When MgZnSe2 (#160) is calculated with HSE06@PBE, the theoretical band gap is 2.63 eV.
When a thin (110)-oriented layer of ZnSe (zinc selenide) (about 8 Å thick, with O for the outermost Se) is calculated with PBE0@PBE, the electron affinity (EA) is 4.32 eV.
We ran PBEsol on Co on the Cu site (CoCu) (site 3 of 3) in η2-AlCu (1 in 15) (remark: doubtful) and found that its substitutional energy is -0.70 eV.
We ran PBE on the (010) surface of TaNb (#65) (7.0 Å film) and found that its vacuum work function is 4.70 eV.
We ran PBE on HfZrPt2Ge2 (P-4m2) (remark: doubtful: it includes the strain energy of another functional's geometry) and found that its ΔE_mix vs. F-43m ZrPtGe and F-43m HfPtGe is -0.748 meV per atom.
When a neutral Li interstitial (Li_{i}) in LiPtF6 (#148) (32-atom cell, from the pure elements) is calculated with PET-MAD-S 1.6 (machine-learned potential), the defect formation enthalpy ΔH_f is -5.93 eV.
When the (001) surface of ZrAs2 (zirconium diarsenide) (#62) (4.6 Å film) is calculated with PBE, the theoretical band gap is 0.00 eV.
We ran GLLB-SC on an isolated sheet of WS2 (tungsten disulfide) (#194) (2 layers) and found that its hole effective mass (harmonic mean over directions) is 0.880 m_e.
When Ni3RuSi8 (Pm-3m) is calculated with PBE (remark: doubtful), the DOS within ~0.4 eV of E_F is 0.214 states/eV per atom.
When Au on the Zn site (AuZn) in Mg2ZnO3 (#164) (1 in 4) is calculated with rSCAN (remark: doubtful: it includes the strain energy of another functional's geometry), the substitutional energy is 5.13 eV.
When an isolated sheet of TaMoS4 (#6) (2 layers) is calculated with LDA, the vacuum work function is 6.24 eV.
When F on the O site (FO) (next to 2 Ta) in YTaO4 (yttrium tantalate) (#4) (6.25% F) is calculated with RPBE, the cell spin magnetic moment is 0.980 μ_B and the max. atomic spin moment m_s is 0.227 μ_B.